Simulation summary

At the MS-PBEl level, BeZn<sub>3</sub>O<sub>4</sub> (I-42m, No. 121) shows a volume of 10.6 Å³ per atom.

At the DFT-PBEsol level, HfPdAgAl (F-43m, No. 216) (remark: without LO-TO splitting) shows a top optical phonon of 229 cm⁻¹.

At the rVV10 level, Ti2SnS5Se (P3m1) (remark: without LO-TO splitting) shows a top optical phonon of 356 cm⁻¹.

At the WC level, HfZr<sub>2</sub>S<sub>6</sub> (C2/m, No. 12) (remark: doubtful: it includes the strain energy of another functional's geometry) shows an energy of mixing from ZrS2 and HfS2 in the C2/m structure of -0.392 meV/atom.

According to DFT-PBEsol, PtPd (P-6m2) has a resistivity from phonons at 300 K (in the basal plane) of 14.77 μΩ cm, a resistivity from phonons at 300 K (along c) of 29.90 μΩ cm, an electron-phonon coupling constant λ of 0.634 and an electrons' mean free path at 300 K of 3.561 nm.

According to vdW-DF-cx, LaTi2NiPd (I4mm) has a volume of 19.0 Å³ per atom.

At the PET-MAD-S 1.6 (machine-learned potential) level, Mg<sub>2</sub>CdSc<sub>6</sub>In<sub>3</sub> (C2/m, No. 12) (+1.2% biaxial strain in the (100) plane) shows an energy relative to the unstrained cell of 1.773 meV/atom and a mean in-plane stress, positive in tension of 1.054 GPa.

At the DFT-PBEsol level, Pb<sub>3</sub>Zn<sub>2</sub>S<sub>5</sub> (R-3m, No. 166) shows an energy of formation of -0.50 eV per atom.

At the DFT-HSE06 level, MoTiSiC<sub>3</sub> (P3m1, No. 156) shows a density of states within about 0.2 eV of the Fermi level of 0.290 states/eV per atom.

According to DD-RSH-CAM, NaAgGa<sub>2</sub>S<sub>2</sub>Te<sub>2</sub> (C2, No. 5) (on the lattice of NaAgAl2S2Te2) has a calculated band gap of 2.61 eV.

At the r2SCAN+rVV10 level, h-BN shows a lowest optical phonon at the zone centre (negative if imaginary) of 52.53 cm⁻¹, a mean lattice thermal conductivity at 300 K of 223.4 W/(m K), a lattice thermal conductivity across the c axis at 300 K of 332.1 W/(m K), a lattice thermal conductivity along the c axis at 300 K of 5.941 W/(m K) and a mean lattice thermal conductivity at 300 K with a single isotope of each element of 278.0 W/(m K). In the lab, BN (P63/mmc) shows a thermal conductivity of 25.1 W/(m K) (hexagonal, ceramic, hot-pressed, density 2.0 g/cm3), a thermal conductivity of 400 W/(m K) (hexagonal, in the basal plane) and a thermal conductivity of 2.9 W/(m K) (hexagonal (α-BN), along c).

According to DD-RSH-CAM, Zn2Si2PAs3 (C2) (+1% biaxial strain in the (001) plane) has a calculated band gap of 1.81 eV.

At the TASK level, ScAgSe2 (P2/m) shows a mean electron mass of 0.80 electron masses.

According to OFR2, Na<sub>4</sub>GaI<sub>5</sub> (C2/m, No. 12) has a volume of 32.4 Å³ per atom.

According to DFT-r2SCAN, In<sub>3</sub>BSbPAs<sub>2</sub> (Cm, No. 8) has a volume of 25.1 Å³ per atom.

According to HISS, YIr2Zn (R3m) (on the lattice of YCo2Zn) (remark: doubtful: it relaxed to a cell whose proportions differ from the given one's by over 8%) has a density of states within about 0.2 eV of the Fermi level of 0.358 states/eV per atom and a mean Fermi velocity of 6.384 10⁵ m/s.

At the DFT-HSE06 level, Sr<sub>2</sub>LaFe<sub>3</sub>O<sub>9</sub> (P-3m1, No. 164) shows a volume of 11.5 Å³ per atom.

At the BLYP level, SrAl<sub>2</sub>O<sub>4</sub> (Fd-3m, No. 227) shows a hole mass (harmonic mean over directions) of 2.056 m_e.

According to DFT-PBEsol, Ca2Zn4S2TeSe3 (C2) has a lowest optical phonon at the zone centre (negative if imaginary) of 46.11 cm⁻¹.

At the BEEF-vdW level, RuPd<sub>3</sub> (Pm-3m, No. 221) shows a bulk modulus of 179 GPa.

According to DFT-r2SCAN, HfTaSi<sub>2</sub>C<sub>4</sub> (P3m1, No. 156) has a lattice constant a of 3.271 Å, a lattice constant c of 10.93 Å, a density of 7.603 g/cm³ and a mean distance to the nearest neighbour of 1.968 Å.

According to HISS, BaMnSnSb (Cmcm) has a density of states within about 0.4 eV of the Fermi level of 0.252 states/eV per atom, a spin polarisation near the Fermi level of 3.84 % and a largest spin moment on one atom of 4.641 μB.

At the PET-MAD-S 1.6 (machine-learned potential) level, LaRhPoO<sub>6</sub> (P312, No. 149) shows an elastic constant C44 of 51.99 GPa, a Poisson's ratio (Hill average) of 0.338, a longitudinal speed of sound in a polycrystal of 5.206 km/s, a transverse speed of sound in a polycrystal of 2.577 km/s and an elastic Debye temperature of 353.3 K.

According to DFT-r2SCAN, Y2Ni2Te (P-6m2) has a lattice constant a of 4.025 Å, a lattice constant c of 7.921 Å, a density of 6.318 g/cm³ and a mean distance to the nearest neighbour of 2.740 Å.

At the PET-OMat-S (machine-learned potential) level, BaAuGe (P-6m2, No. 187) (remark: without LO-TO splitting) shows a top optical phonon of 166 cm⁻¹.

According to DFT (LDA), cubic antiperovskite Ca<sub>3</sub>SnO has a lowest optical phonon at the zone centre (negative if imaginary) of 122.3 cm⁻¹.

According to DFT-PBEsol, BaMnGa<sub>2</sub>Ge (P4/mmm, No. 123) (+1.2% biaxial strain in the (100) plane) has a volume of 20.7 Å³ per atom.

According to vdW-DF2, RaSr<sub>2</sub>Se<sub>3</sub> (P-3m1, No. 164) (-1% biaxial strain in the (11-20) plane) has a volume of 35.5 Å³ per atom.

At the DFT-r2SCAN level, NaHfS<sub>2</sub> (R-3m, No. 166) shows an energy of formation of -1.70 eV per atom.

According to SOGGA, Ni<sub>2</sub>PtMn (P4/mmm, No. 123) (on the lattice of Ni2PtPd) has a density of states within about 0.2 eV of the Fermi level of 1.118 states/eV per atom, a mean Fermi velocity of 2.600 10⁵ m/s, a spin polarisation near the Fermi level of 13.11 % and a largest spin moment on one atom of 3.413 μB.

At the PET-MAD-S 1.6 (machine-learned potential) level, Cu3AsSe4 (I-42m) (+4.5% shear strain between [110] and [001]) shows a lowest optical phonon at the zone centre (negative if imaginary) of 62.05 cm⁻¹.

According to DFT-r2SCAN, CuAl2 (Cmcm) (on the lattice of RhAl2) has a density of states within about 0.2 eV of the Fermi level of 0.359 states/eV per atom, a Drude plasma energy (mean over directions) of 9.792 eV and a resistivity times mean free path, ρλ (mean over directions) of 6.426 10⁻¹⁶ Ω m².